Simulation summary

| Compound | Space group | System | Functional | Formation energy E_f of the defect with charge +1 for a Fermi level at the top of the valence band [eV] | Formation energy E_f of the defect with charge 0 for a Fermi level at the top of the valence band [eV] | Formation energy E_f of the defect with charge -1 for a Fermi level at the top of the valence band [eV] |
|---|---|---|---|---|---|---|
| Mg2CdZnS4 | I-42m | Li on Zn's site, in the growth that favours it most | r2SCAN with HSE06 band edges | 0.71 | 1.21 | 2.02 |